Computed values

Task: estimate the HSE result for CrPd4(110) in I4/m, #87 (4.3 Å film) (remark: not the ground state).
Answer: vacuum work function 4.60 eV

Task: estimate the r²SCAN+SOC result for LaYRhCu(110) in F-43m, #216 (7.4 Å film).
Answer: vacuum work function 3.03 eV

Task: estimate the r²SCAN result for a (010) slab of Sr2FeTaO6 (about 11 Å thick, with Se for the outermost O).
Answer: vacuum work function 6.07 eV

Task: estimate the GGA-PBEsol result for IrCu3Al6(11-20) in P3m1, #156 (6.2 Å film).
Answer: vacuum work function 4.65 eV

Q: What does LDA give for Ca2YGa6(10-10) in P6/mmm, #191 (6.3 Å film)?
A: The vacuum work function is 4.08 eV.

Q: What does HISS give for a (11-20) film of V2AlC (about 7 Å thick (on the ordered crystal's own axes), with Si for the outermost Al)?
A: The vacuum work function is 3.75 eV.

Task: estimate the r²SCAN+D3(BJ)-ATM result for TiCu2(10-10) in P6/mmm, #191 (14.5 Å film).
Answer: vacuum work function 4.83 eV

Task: estimate the SOGGA result for TaWC2(11-20) in P-6m2, #187 (5.9 Å film).
Answer: vacuum work function 4.33 eV

Task: estimate the r²SCAN result for a (001) slab of NbNi2 (about 11 Å thick (on the ordered crystal's own axes), with V for the outermost Nb).
Answer: vacuum work function 4.85 eV

Task: estimate the HSE result for Ba5ZnIn2(010) in Pbam, #55 (7.1 Å film).
Answer: vacuum work function 2.16 eV

Task: estimate the GGA-PBEsol result for the (110) surface of YB6 in Pm-3m (5.8 Å film).
Answer: vacuum work function 5.22 eV
When YB6 (Pm-3m) is measured, the work function is 2.22 eV (thermionic emission).

Task: estimate the r²SCAN+D3(BJ)-ATM result for NbGa(001) in I4_1/amd, #141 (9.8 Å film) (remark: doubtful).
Answer: vacuum work function 4.05 eV